formula & symmetry & system & theory & remark & result \\
\hline
Ta5Au7 & C2/m & on the lattice of V5Au7 & PBEsol+SOC & - & D(E) averaged from about 0.4 eV below to about 0.4 eV above EF 0.698 states/eV per atom \\
Ba₃Au₂Zn₂P₄ & P3̄m1, trigonal & -2% biaxial strain parallel to (0001) & optB88-vdW & - & D(E) averaged from about 0.4 eV below to about 0.4 eV above EF 0.181 states/eV per atom \\
BaAgNiAl₅ & C2, monoclinic & - & r2SCAN meta-GGA & - & D(E) averaged from about 0.4 eV below to about 0.4 eV above EF 0.294 states/eV per atom \\
Zr6GeSb2 & P-62m & P-62m order with 42% unlike pairs & DFT-LDA & - & D(E) averaged from about 0.4 eV below to about 0.4 eV above EF 0.635 states/eV per atom \\
Mg₂Hf₂SbAs & Cmcm, orthorhombic & - & r2SCAN-L & - & D(E) averaged from about 0.4 eV below to about 0.4 eV above EF 0.425 states/eV per atom \\
Mo₂WIn₃O₁₂ & C2/m, monoclinic & lattice fixed to that of Mo₂WAl₃O₁₂ & mTASK & - & D(E) averaged from about 0.4 eV below to about 0.4 eV above EF 0.174 states/eV per atom \\
ordered PbAs₀.₅P₀.₅ & Amm2, orthorhombic & - & MS2 & - & D(E) averaged from about 0.4 eV below to about 0.4 eV above EF 0.353 states/eV per atom \\
V₃WTi₂C₆ & P3̄m1, trigonal & lattice fixed to that of Ta₃WTi₂C₆ & WC & - & D(E) averaged from about 0.4 eV below to about 0.4 eV above EF 0.528 states/eV per atom \\
MoWRu₂Ni₄Si₁₀ & C2, monoclinic & - & r2SCAN meta-GGA & - & D(E) averaged from about 0.4 eV below to about 0.4 eV above EF 0.343 states/eV per atom \\
TaCoSe₅ & Cmcm, orthorhombic & uniaxial [100] strain of +1.5% & rVV10 & - & D(E) averaged from about 0.4 eV below to about 0.4 eV above EF 0.753 states/eV per atom; elastic strain energy 1.634 meV per atom; tension-positive uniaxial stress 1.560 GPa \\
Y3TiCo8 & R3m & - & r2SCAN meta-GGA & doubtful & D(E) averaged from about 0.4 eV below to about 0.4 eV above EF 0.837 states/eV per atom; spin polarisation near the Fermi level -47.29 %; highest spin magnetic moment among all atomic sites 1.626 Bohr magnetons \\
NbZr₂Ru₄Ge₂Si₂ & Immm, orthorhombic & - & HSE06 hybrid DFT & - & D(E) averaged from about 0.4 eV below to about 0.4 eV above EF 0.337 states/eV per atom \\
Mn₂AlSi & I4/mmm, tetragonal & nonmagnetic calculation & DFT-LDA & - & D(E) averaged from about 0.4 eV below to about 0.4 eV above EF 1.453 states/eV per atom \\
Fe4CoPd3B4 & Amm2 & on the lattice of Fe4CoNi3B4 & r2SCAN meta-GGA & - & D(E) averaged from about 0.4 eV below to about 0.4 eV above EF 0.449 states/eV per atom; spin polarisation near the Fermi level -36.75 %; highest spin magnetic moment among all atomic sites 2.714 Bohr magnetons \\
FePt₄PdP & P4/mmm, tetragonal & - & DFT-LDA & - & D(E) averaged from about 0.4 eV below to about 0.4 eV above EF 0.577 states/eV per atom; highest spin magnetic moment among all atomic sites 3.379 Bohr magnetons \\
PI₅ & P4/nmm, tetragonal & pressure: 2 GPa & r2SCAN+D3(BJ) & doubtful & D(E) averaged from about 0.4 eV below to about 0.4 eV above EF 0.588 states/eV per atom \\